Simulation summary

1. amorphous In-Zn oxide (In:Zn = 1:5), Zn atom (bonded to 4 O; 2.50 Å from the defect) at interstitial H (charge +1; as a hydroxyl; nearest metals Zn at 2.4 Å, Zn at 2.4 Å, Zn at 2.5 Å, Zn at 2.6 Å and Zn at 2.7 Å): r2SCAN meta-GGA (remark: not checked against measurements; a learned potential made the glass; includes a lasting rearrangement of the glass; without the cell's charged background, about 0.2 eV higher per unit of positive charge; with the core hole its sign may differ) initial-state Zn 1s binding-energy shift (relative to its element's mean in the defect-free film) 0.16 eV, initial-state Zn 1s binding-energy shift (relative to the same atom without the defect) 0.01 eV
2. gaseous Rh(NH2)2, name: diamidorhodium: ωB97M-V//ωB97X-D3(BJ) (remark: spin-contaminated) Rh 4d share of the orbital emptied by vertical ionization 49 %, Rh 5s share of the orbital emptied by vertical ionization 24 %, N 2p share of the orbital emptied by vertical ionization 23 %
3. RhAl intermetallic (Pm-3m), vacancy-mediated iron diffusion, substitutional on the Al site, paired with V_Al: PBEsol on r²SCAN geometries (remark: not checked against measurements) solute-vacancy binding energy (positive if they attract) -0.04 eV
4. BN (F-43m), substitutional nickel impurity at the boron site, net magnetization 2 μB (q = -1), 1 μB (q = -2): HSE06 hybrid DFT mass-weighted displacement ΔQ between the charge states (-1/-2) 0.64 amu^½ Å, largest displacement of an atom between the charge states (-1/-2) 0.06 Å